Simulation summary

An O atom (neighbours Ga at 1.87 Å (which has 4 O), Zn at 1.89 Å (4 O), In at 2.06 Å (5 O); 3.23 Å from the defect) at an O vacancy (charge 0; the missing O was bonded to 1 Ga and 3 Zn; nearest metals Zn at 1.7 Å, Ga at 1.8 Å, Zn at 2.2 Å, Zn at 3.3 Å and Zn at 3.5 Å) in low-density a-InGaZnO4 (ρ = 5.53 g/cm³) was studied in r2SCAN with a full core hole (remark: such values missed their lab check; a learned potential made the glass), where its defect-induced shift of the same atom's O K-edge onset equals -0.82 eV and its O K-edge XAS centroid shift vs. the same atom in the defect-free structure equals 0.26 eV.
An O atom (of a hydroxyl; neighbours In at 2.11 Å (which has 6 O), In at 2.29 Å (6 O), In at 2.38 Å (6 O); H at 0.980 Å; 0.98 Å from the defect) at interstitial H (charge +1; as a hydroxyl; nearest metals In at 2.4 Å, In at 2.6 Å, In at 2.7 Å, Ga at 2.8 Å and Ga at 2.8 Å) in amorphous mixed oxide of indium, gallium and zinc in the atomic proportions 4:1:1 was studied in LAK with a full core hole on r2SCAN geometries (remark: such values missed their lab check; a learned potential made the glass; includes a lasting rearrangement of the glass), where its defect-induced shift of the same atom's O K-edge onset equals 2.04 eV and its O K-edge XAS centroid shift vs. the same atom in the defect-free structure equals 1.11 eV.
Within r2SCAN with a full core hole, an O atom (of a hydroxyl; neighbours Zn at 1.94 Å (which has 4 O), Zn at 1.97 Å (4 O), Zn at 2.40 Å (4 O); H at 1.014 Å; 1.01 Å from the defect) at interstitial H (charge +1; as a hydroxyl; nearest metals Zn at 2.3 Å, Zn at 2.4 Å, Zn at 2.5 Å, Zn at 2.6 Å and Zn at 3.1 Å) in amorphous indium zinc oxide with an atomic In:Zn ratio of 1:5 (remark: such values missed their lab check; a learned potential made the glass) is found to have a defect-induced shift of the same atom's O K-edge onset of 1.21 eV and an O K-edge XAS centroid shift vs. the same atom in the defect-free structure of 0.86 eV.
Within LAK with a full core hole on r2SCAN geometries, an O atom (neighbours Ga at 1.80 Å (which has 4 O), Zn at 1.91 Å (4 O), Zn at 1.92 Å (5 O); 3.78 Å from the defect) at an O vacancy (charge 0; the missing O was bonded to 2 Ga and 1 Zn; nearest metals Ga at 1.0 Å, Ga at 2.0 Å, Zn at 2.4 Å, Zn at 3.1 Å and Zn at 3.6 Å) in amorphous mixed oxide of indium, gallium and zinc in the atomic proportions 1:3:6 (remark: such values missed their lab check; a learned potential made the glass) is found to have a defect-induced shift of the same atom's O K-edge onset of -0.07 eV and an O K-edge XAS centroid shift vs. the same atom in the defect-free structure of 0.00 eV.
Within LAK with a full core hole on r2SCAN geometries, an O atom (neighbours Ga at 1.84 Å (which has 4 O), Ga at 1.87 Å (4 O), In at 2.17 Å (5 O); 2.86 Å from the defect) at an O vacancy (charge +2; the missing O was bonded to 2 Ga and 1 Zn; nearest metals Zn at 2.2 Å, In at 2.5 Å, Ga at 2.7 Å, Ga at 3.0 Å and Zn at 3.2 Å) in amorphous In-Ga-Zn oxide (In:Ga:Zn = 2:3:1) (remark: such values missed their lab check; a learned potential made the glass) is found to have a defect-induced shift of the same atom's O K-edge onset of 0.09 eV and an O K-edge XAS centroid shift vs. the same atom in the defect-free structure of -0.11 eV.
An O atom (neighbours Zn at 2.13 Å (which has 4 O), In at 2.16 Å (6 O), In at 2.16 Å (5 O), In at 2.24 Å (6 O); 1.73 Å from the defect) at an O vacancy (charge +2; the missing O was bonded to 3 In and 1 Zn; nearest metals Zn at 2.0 Å, In at 2.4 Å, In at 2.5 Å, In at 2.6 Å and In at 3.3 Å) in amorphous indium zinc oxide with an atomic In:Zn ratio of 2:1 was studied in LAK with a full core hole on r2SCAN geometries (remark: such values missed their lab check; a learned potential made the glass), where its defect-induced shift of the same atom's O K-edge onset equals 0.13 eV and its O K-edge XAS centroid shift vs. the same atom in the defect-free structure equals -0.55 eV.
Within r2SCAN with a full core hole, a hydroxyl's O at interstitial H (charge +1) in amorphous mixed oxide of indium, gallium and zinc in the atomic proportions 5:1:6 (remark: such values missed their lab check; a learned potential made the glass; some sites aren't minima in HSE06; some sites include a lasting rearrangement of the glass) is found to have an O K-edge XANES onset energy shift with respect to the same atom in the defect-free host, averaged over the 11 sites where the absorber is bonded to 2 In and 1 Zn of 1.86 eV, a site-matched ΔE0 of the O K edge onset relative to the pristine host, averaged over 7 sites bonded to 3 In of 2.00 eV, an O K-edge XANES onset energy shift with respect to the same atom in the defect-free host, averaged over the 8 sites where the absorber is bonded to 1 In and 2 Zn of 1.85 eV, a ⟨ΔE_centroid⟩ (O K-edge XAS, same atom with defect minus without, mean over 30 sites) of 0.94 eV, a shift in the centre of gravity of the O K-edge absorption with respect to the same atom in the absence of the defect, minimum across 30 sites of 0.62 eV and an O K-edge absorption centroid shift relative to the same atom without the defect, maximum over 30 sites of 1.57 eV.
An O atom (of a hydroxyl; neighbours Ga at 1.95 Å (which has 5 O), Zn at 2.10 Å (4 O), Zn at 2.10 Å (5 O); H at 1.000 Å; 1.0 Å from the defect) at interstitial H (charge +1; as a hydroxyl; nearest metals Ga at 2.4 Å, Zn at 2.5 Å, Zn at 2.5 Å, Ga at 2.7 Å and Ga at 2.8 Å) in amorphous gallium zinc oxide with an atomic Ga:Zn ratio of 2:1 was studied in r2SCAN with a full core hole (remark: such values missed their lab check; a learned potential made the glass), where its defect-induced shift of the same atom's O K-edge onset equals 2.11 eV and its O K-edge XAS centroid shift vs. the same atom in the defect-free structure equals 0.83 eV.
Within r2SCAN with a full core hole, an O atom (neighbours Ga at 1.85 Å (which has 4 O), Ga at 1.88 Å (4 O), Zn at 1.96 Å (4 O); 3.54 Å from the defect) at an O vacancy (charge 0; the missing O was bonded to 1 Ga and 3 Zn; nearest metals Zn at 1.2 Å, Ga at 1.4 Å, Zn at 3.0 Å, Zn at 3.2 Å and Ga at 3.2 Å) in amorphous mixed oxide of indium, gallium and zinc in the atomic proportions 1:3:2 (remark: such values missed their lab check; a learned potential made the glass; includes a lasting rearrangement of the glass) is found to have a defect-induced shift of the same atom's O K-edge onset of -0.10 eV and an O K-edge XAS centroid shift vs. the same atom in the defect-free structure of 0.33 eV.
An O atom (neighbours In at 2.11 Å (which has 5 O), In at 2.12 Å (6 O), In at 2.13 Å (4 O); 2.41 Å from the defect) at an O vacancy (charge +2; the missing O was bonded to 4 In; nearest metals In at 2.4 Å, In at 2.4 Å, In at 2.6 Å, In at 2.7 Å and In at 3.6 Å) in amorphous indium zinc oxide with an atomic In:Zn ratio of 5:1 was studied in LAK with a full core hole on r2SCAN geometries (remark: such values missed their lab check; a learned potential made the glass), where its defect-induced shift of the same atom's O K-edge onset equals -0.34 eV and its O K-edge XAS centroid shift vs. the same atom in the defect-free structure equals -0.34 eV.
An O atom (of a hydroxyl; neighbours Zn at 2.08 Å (which has 4 O), Zn at 2.08 Å (5 O), In at 2.18 Å (5 O); H at 0.988 Å; 0.99 Å from the defect) at interstitial H (charge +1; as a hydroxyl; nearest metals Zn at 2.5 Å, Zn at 2.6 Å, Ga at 2.7 Å, In at 2.7 Å and In at 2.9 Å) in amorphous mixed oxide of indium, gallium and zinc in the atomic proportions 2:2:1 was studied in r2SCAN with a full core hole (remark: such values missed their lab check; a learned potential made the glass), where its defect-induced shift of the same atom's O K-edge onset equals 2.50 eV and its O K-edge XAS centroid shift vs. the same atom in the defect-free structure equals 0.95 eV.
An O atom (neighbours Ga at 1.85 Å (which has 4 O), Zn at 1.97 Å (3 O), Zn at 2.06 Å (3 O), Zn at 2.09 Å (5 O); 2.75 Å from the defect) at an O vacancy (charge 0; the missing O was bonded to 1 Ga and 2 Zn; nearest metals Ga at 1.5 Å, Zn at 1.6 Å, Zn at 2.0 Å, Ga at 3.1 Å and Zn at 3.6 Å) in amorphous gallium zinc oxide with an atomic Ga:Zn ratio of 1:2 was studied in r2SCAN with a full core hole (remark: such values missed their lab check; a learned potential made the glass), where its defect-induced shift of the same atom's O K-edge onset equals -0.52 eV and its O K-edge XAS centroid shift vs. the same atom in the defect-free structure equals -0.01 eV.
An O atom (of a hydroxyl; neighbours Ga at 1.93 Å (which has 5 O), Ga at 1.93 Å (4 O); H at 0.970 Å; 0.97 Å from the defect) at interstitial H (charge +1; as a hydroxyl; nearest metals Ga at 2.5 Å, Ga at 2.5 Å, Zn at 2.9 Å, In at 3.0 Å and In at 4.0 Å) in amorphous mixed oxide of indium, gallium and zinc in the atomic proportions 1:2:1 was studied in r2SCAN with a full core hole (remark: such values missed their lab check; a learned potential made the glass; includes a lasting rearrangement of the glass), where its defect-induced shift of the same atom's O K-edge onset equals 1.85 eV and its O K-edge XAS centroid shift vs. the same atom in the defect-free structure equals 0.84 eV.
An O atom (of a hydroxyl; neighbours Ga at 1.87 Å (which has 4 O), In at 2.07 Å (6 O); H at 1.019 Å; 1.02 Å from the defect) at interstitial H (charge +1; as a hydroxyl; nearest metals Ga at 2.4 Å, In at 2.6 Å, In at 2.9 Å, In at 2.9 Å and In at 3.1 Å) in amorphous In-Ga-Zn oxide (In:Ga:Zn = 3:2:1) was studied in r2SCAN with half a core hole (remark: such values missed their lab check; a learned potential made the glass; includes a lasting rearrangement of the glass), where its defect-induced shift of the same atom's O K-edge onset equals 1.60 eV and its O K-edge XAS centroid shift vs. the same atom in the defect-free structure equals 1.90 eV.
An O atom (neighbours Ga at 1.81 Å (which has 4 O), In at 2.08 Å (5 O), In at 2.26 Å (5 O); 2.54 Å from the defect) at an O vacancy (charge 0; the missing O was bonded to 2 In and 1 Ga; nearest metals Ga at 1.5 Å, In at 1.8 Å, In at 2.3 Å, Ga at 3.4 Å and Ga at 3.4 Å) in amorphous indium gallium oxide with an atomic In:Ga ratio of 1:2 was studied in LAK with a full core hole on r2SCAN geometries (remark: such values missed their lab check; a learned potential made the glass), where its defect-induced shift of the same atom's O K-edge onset equals -0.47 eV and its O K-edge XAS centroid shift vs. the same atom in the defect-free structure equals -0.27 eV.
An O atom (neighbours Ga at 2.00 Å (which has 4 O), In at 2.15 Å (5 O), In at 2.24 Å (6 O), In at 2.39 Å (6 O); 2.19 Å from the defect) at an O vacancy (charge +2; the missing O was bonded to 1 In and 3 Ga; nearest metals Ga at 2.2 Å, Ga at 2.3 Å, Ga at 2.3 Å, In at 2.7 Å and Ga at 3.0 Å) in amorphous In-Ga oxide (In:Ga = 1:1) was studied in r2SCAN with a full core hole (remark: such values missed their lab check; a learned potential made the glass), where its defect-induced shift of the same atom's O K-edge onset equals 0.22 eV and its O K-edge XAS centroid shift vs. the same atom in the defect-free structure equals 0.02 eV.